Calculated properties

## α-cristobalite SiO2(101) with 4.9 single silanols per nm², band of the skeletal bend at CH bonded to two C and Ru (mixed with the antisymmetric Ru-C stretch of CH bonded to two C and Ru; the lower in wavenumber of 2 such; 2 modes per cell) at the reacting site before the step O-Ru(C5H5)* + H2O + H2O → O-Ru(OH)* + CpH + H2O (earlier: RuCp2 binds at O-H and loses Cp as CpH), 1.6 nm² cell
GGA-PBEsol results
remark: not checked against measurements; rough, from few k-points
sum of the two in-plane components of the infrared intensity per cell: 1.2 km/mol